DFT results

Q: What does PBEsol ΔSCF on r²SCAN+rVV10 geometries give for a surface Co atom (bonded to H and 9 Co; level with the adsorbate-free surface's top heavy atom; one of 2 alike) beside reacted BuSH (split into C4H9S (on Co) and H (on Co)) on clean (0001) surface of cobalt (surface coverage 1.19 nm⁻²) (remark: its lab check passed, but had no case like this; other products may be lower; about the mean of a spin-split line)?
A: The EB(Co 2p3/2) − EB(substrate Co 2p3/2) is -0.13 eV.

Q: What does r²SCAN ΔSCF on r²SCAN+rVV10 geometries give for a Co atom (bonded to 7 C, and to 4 Mo of the surface) of intact adsorbed CoCp2 on clean (110) surface of molybdenum (surface coverage 0.89 nm⁻²) (remark: not checked against measurements; partly dissociated, with a bond stretched by over 18%; less sure for a transition metal in a compound)?
A: The core-level Co 2p3/2 binding-energy shift (relative to Co bonded to 7 C in gaseous CoCp(CO)2, after adding the adsorbate-free surface's work function) is -3.35 eV, the initial-state part of the Co 2p3/2 shift (relative to Co bonded to 7 C in gaseous CoCp(CO)2, after adding the adsorbate-free surface's work function) is -0.05 eV and the final-state (screening) part of the Co 2p3/2 shift (relative to Co bonded to 7 C in gaseous CoCp(CO)2, after adding the adsorbate-free surface's work function) is -3.30 eV.

Task: estimate the PBEsol ΔSCF on r²SCAN+rVV10 geometries result for a surface Co atom (bonded to H and 7 Si, and to Al of the adsorbate; 0.4 Å below the adsorbate-free surface's top heavy atom) beside reacted AlHMe2 (split into CH3Al (on Co and Si), H (on Co and Si) and CH3 (on Si)) on bare CoSi2(111), ending in a Si-Co-Si trilayer (coverage 0.91 per nm²) (remark: its lab check passed, but had no case like this; other products may be lower).
Answer: EB(Co 2p3/2) − EB(substrate Co 2p3/2) -0.03 eV

Task: estimate the HSE06 ΔSCF on r²SCAN+rVV10 geometries result for a Co atom (bonded to 5 C and Co; one of 2 alike) of gaseous dicobalt octacarbonyl (Co2(CO)8) (free molecule) (remark: less sure for a transition metal in a compound).
Answer: core-level Co 2p3/2 binding-energy shift (relative to Co bonded to 7 C in gaseous CoCp(CO)2) 0.60 eV